## Mn3Cu3GaGe (Amm2, No. 38)
r2SCAN meta-GGA results
heat of formation: -0.07 eV per atom